Calculated properties

AbA-BcB-AbA-BcB-stacked 4-layer MoSe₂, anions in capital letters, lowest plane first, gate-doped equally from both sides, carrier distribution at 300 K, atoms not allowed to move; DFT (LDA) (remark: not checked against measurements); fraction of carriers in layer 1 from the bottom at a hole density of 3×10¹³ cm⁻²: 0.16; fraction of carriers in layer 2 from the bottom at a hole density of 3×10¹³ cm⁻²: 0.36; fraction of carriers in layer 3 from the bottom at a hole density of 3×10¹³ cm⁻²: 0.31; fraction of carriers in layer 4 from the bottom at a hole density of 3×10¹³ cm⁻²: 0.17; fraction of carriers in layer 1 from the bottom at a hole density of 1×10¹³ cm⁻²: 0.13; fraction of carriers in layer 2 from the bottom at a hole density of 1×10¹³ cm⁻²: 0.42
multilayer WS₂ (N = 4 layers) in AbA/BcB/CaC/AbA registry, anions in capital letters, lowest plane first, gate-doped equally from both sides, carrier distribution at 300 K, atoms not allowed to move; DFT (LDA) (remark: not checked against measurements); fraction of carriers in layer 1 from the bottom at a hole density of 3×10¹³ cm⁻²: 0.09; fraction of carriers in layer 2 from the bottom at a hole density of 3×10¹³ cm⁻²: 0.28; fraction of carriers in layer 3 from the bottom at a hole density of 3×10¹³ cm⁻²: 0.41; fraction of carriers in layer 4 from the bottom at a hole density of 3×10¹³ cm⁻²: 0.23; fraction of carriers in layer 1 from the bottom at a hole density of 1×10¹³ cm⁻²: 0.05; fraction of carriers in layer 2 from the bottom at a hole density of 1×10¹³ cm⁻²: 0.27
a parallel bilayer of H-MoTe2 in AbA BcB stacking, sites lettered from the bottom, anions in capitals, doped by two symmetric gates, carriers at 300 K, atoms held fixed; rev-vdW-DF2 with spin-orbit coupling (remark: not checked against measurements); fraction of carriers in layer 1 from the bottom at a hole density of 3×10¹³ cm⁻²: 0.39; fraction of carriers in layer 2 from the bottom at a hole density of 3×10¹³ cm⁻²: 0.61; fraction of carriers in layer 1 from the bottom at a hole density of 1×10¹³ cm⁻²: 0.27; fraction of carriers in layer 2 from the bottom at a hole density of 1×10¹³ cm⁻²: 0.73; fraction of carriers in layer 1 from the bottom at a hole density of 0.3×10¹³ cm⁻²: 0.17; fraction of carriers in layer 2 from the bottom at a hole density of 0.3×10¹³ cm⁻²: 0.83